First-principles data

| formula | case | functional | remark | result |
|---|---|---|---|---|
| amorphous InGaZnO4 (cooled at 270 K/ps) | O atom (bonded to 1 In, 1 Ga and 1 Zn; 2.80 Å from the defect) at interstitial H (charge -1; as H on metal; nearest metals Ga at 1.7 Å, Zn at 1.8 Å, Zn at 2.6 Å, In at 3.0 Å and Ga at 3.1 Å) | LAK on r2SCAN geometries | such values missed their lab check; a learned potential made the glass; usually not the lowest form at this charge | C_Q (e²qQ/h) of ¹⁷O -3.19 MHz |
| bare (111) face of copper | reaction Hf(OiPr)4 → Hf(OiPr)3* + OiPr* (Hf(OiPr)4 = tetraisopropoxohafnium), cell footprint 1.48 nm² | rev-vdW-DF2//r2SCAN+rVV10 | r2SCAN+rVV10 missed its lab check on barriers | activation barrier from the adsorbed state 0.60 eV; ΔETS (vs. separated reactants) -0.79 eV |